* PaIO₆ (#148): DFT-r2SCAN electron effective mass 3.00 mₑ
* FeCdCaF₆ (#102): r2SCAN+U electron effective mass 0.56 mₑ
* V₂AlAcO₈ (#164): DFT-r2SCAN electron effective mass 5.50 mₑ
* BeLaRbSe₃ (#63): r2SCAN+rVV10 electron effective mass 0.76 mₑ
* Bi3InS6 (P21/m): r2SCAN+rVV10 electron effective mass 0.51 mₑ
* H₅O₇InP₂ (#186): r2SCAN+rVV10 electron effective mass 0.66 mₑ
* CrMgF₅ (#71): r2SCAN+U electron effective mass 1.40 mₑ
* C₁₀H₁₂O₄ (#14): r2SCAN+rVV10 electron effective mass 36.00 mₑ
* NaTb(SO4)2·H2O (P3121): DFT-r2SCAN electron effective mass 0.56 mₑ
* C₂₈H₂₂N₈O₆ (#2): r2SCAN+rVV10 electron effective mass 14.00 mₑ
* VAgK₂Cl₆ (#87): r2SCAN+U+rVV10 electron effective mass 24.00 mₑ
* C₁₀H₁₈MnN₂O₈ (#14): r2SCAN+rVV10 electron effective mass 7.20 mₑ